First-principles data

When Ni2Ag3 [C2/m, #12] is calculated with EAM (force field), the lowest zone-centre optic mode frequency (negative when imaginary) is 89.53 cm⁻¹.
We ran PBE on K2PbPCl [Cmmm] and found that its lowest zone-centre optic mode frequency (negative when imaginary) is -151.2 cm⁻¹.
When Fe5Co4Ni [P4/mmm, #123] is calculated with PBEsol, the lowest zone-centre optic mode frequency (negative when imaginary) is 92.48 cm⁻¹.
We ran MACE-MPA-0 (machine-learned potential) on Y3C2I [P-3m1, #164] and found that its lowest zone-centre optic mode frequency (negative when imaginary) is 39.66 cm⁻¹.
When Au3CuSn4 [P-3m1, #164] is calculated with MACE-MPA-0 (machine-learned potential), the lowest zone-centre optic mode frequency (negative when imaginary) is 36.05 cm⁻¹.
When Ge2BiSbTe5 [Cm, #8] is calculated with PBE, the lowest zone-centre optic mode frequency (negative when imaginary) is -52.91 cm⁻¹.
When InGa2Al2As5 [I-4m2, #119] is calculated with PET-OMAD-S (machine-learned potential), the lowest zone-centre optic mode frequency (negative when imaginary) is 47.39 cm⁻¹.
When Au4Ag [R-3m] is calculated with EAM (force field), the lowest zone-centre optic mode frequency (negative when imaginary) is 29.22 cm⁻¹.